compound  symmetry  case  method  remark  highest optical phonon frequency at Γ [1/cm]
CaB2C2  #58  -  DFT-PBEsol  without LO-TO splitting  1103
Cs2SbOF5  I4mm  on the lattice of Cs2BiOF5  DFT (r2SCAN)  without LO-TO splitting  795
Sr2TiRuO6  I4/m  -  DFT (r2SCAN)  without LO-TO splitting  805
ordered Mg0.5Cd0.5O  #166  -  PET-OMAD-S (machine-learned potential)  without LO-TO splitting  483
Si5CGe4  I-4m2  +1.2% shear strain between [110] and [001]  DFT (r2SCAN)  without LO-TO splitting  557
RbCdBiF6  #149  -  PET-MAD-S 1.6 (machine-learned potential)  without LO-TO splitting  419
CaAc2O4  #139  -  N12  without LO-TO splitting  638
HfPtSSe3  P3m1  -  optB88-vdW  without LO-TO splitting  293
Al2S2Te  #109  -  PET-OMAD-S (machine-learned potential)  without LO-TO splitting  474
LaAgPdIn  #160  -  DFT-PBEsol  without LO-TO splitting  161
BaCuSn2  #166  -  DFT-PBEsol  without LO-TO splitting  169
CoGaSn  #216  -  DFT-PBEsol  without LO-TO splitting  210
Sr2GeSe4  #40  -1.5% biaxial strain parallel to (001)  DFT-PBEsol  without LO-TO splitting  279
Ba2AuAs  #166  -  AM05  without LO-TO splitting  126
BaSrAg4Ge2Si2  Amm2  +1.5% biaxial strain in the (001) plane  DFT-PBEsol  without LO-TO splitting  312
rocksalt SnSe  #225  uniaxial strain ε = +1.2% along [110]  PET-OMAD-S (machine-learned potential)  without LO-TO splitting  33
Na3Ag3Sb2  #166  uniaxial strain ε = +1% along [0001]  DFT (r2SCAN)  without LO-TO splitting  218
ordered In0.5Ga0.5As  #8  +1.5% biaxial strain parallel to (001)  SG4  without LO-TO splitting  246
Nb5Ir  #65  same cell size and shape as V5Ir  SevenNet-l3i5 (machine-learned potential)  without LO-TO splitting  315
Ga3N2P  P31m  -  DFT-PBEsol  without LO-TO splitting  627
SbTe5  P2/m  +3% biaxial strain in the (001) plane  hybrid DFT (HSE06)  without LO-TO splitting  148
MgHg5Se4Te2  #156  +2% biaxial strain parallel to (0001)  PET-MAD-S 1.6 (machine-learned potential)  without LO-TO splitting  249
Ba2Lu2O5  #123  -  MACE-MPA-0 (machine-learned potential)  without LO-TO splitting  691
Ti2PdAu3  #99  same cell size and shape as Zr2PdAu3  DFT (r2SCAN)  without LO-TO splitting  211